Simulation summary

amorphous HfO2 with 6.7 OH per nm², F atom (bonded to Si, and to Hf of the surface) of intact adsorbed SiF4, coverage 0.84 per nm² | PBEsol ΔSCF on r2SCAN+rVV10 geometries (remark: not checked against measurements; one small patch, and a learned potential made the glass) | F 1s BE shift (reference: F attached to Si in SiF₄ vapor): -4.39 eV
Si-terminated bare CoSi₂(111) surface (outermost trilayer Si-Co-Si), F atom (bonded to C; one of 2 alike) of intact adsorbed CF2, surface coverage 0.91 nm⁻² | RPBE ΔSCF on r2SCAN+rVV10 geometries (remark: not checked against measurements; at best metastable, as a reacted form is lower) | F 1s core-level shift (CLS) from F bound to C in gas-phase CF₂ after conversion to the vacuum scale by adding the adsorbate-free surface's work function: -4.66 eV
clean NiAl(110), F atom (bonded to W; F-W 1.88 Å) of intact adsorbed WF6, surface coverage 1.08 nm⁻² | PBEsol ΔSCF on r2SCAN+rVV10 geometries (remark: not checked against measurements; partly dissociated, with a bond stretched by over 18%; may be in another magnetic state; at best metastable, as a reacted form is lower) | F 1s core-level shift (CLS) from F bound to W in gas-phase WF₆ after conversion to the vacuum scale by adding the adsorbate-free surface's work function: -4.58 eV
clean (100) surface of silicon with p(2×2) ordering of buckled dimers, F atom (bonded to Si of the surface; one of 2 alike) of reacted F2 (split into 2 × F (on Si)), surface coverage 0.85 nm⁻² | HSE06 ΔSCF on r2SCAN+rVV10 geometries (remark: not checked against measurements; other products may be lower) | F 1s core-level shift with respect to F bound to another F in gaseous F₂: -6.44 eV